First-principles data

Calculations on a magnesium monovacancy (VMg) in Be2MgS3 (Cc) with HSE06 yield a (0/2-) level relative to the valence band maximum of 1.66 eV and a (0/2-) level's depth below the conduction band minimum of 2.46 eV.

With r2SCAN with HSE06 band edges, we obtain for boron replacing oxygen (BO) in alpha-Al2O3 (under the most favorable growth conditions for the defect) (remark: further charges may be stable) a formation energy at the VBM for charge state +3 of -6.28 eV, a formation energy at the VBM for charge state +2 of -2.79 eV, a formation energy at the VBM for charge state +1 of 1.65 eV, a formation energy at the VBM for charge state 0 of 6.27 eV, a formation energy at the VBM for charge state -1 of 11.41 eV and a formation energy at the VBM for charge state -2 of 17.69 eV.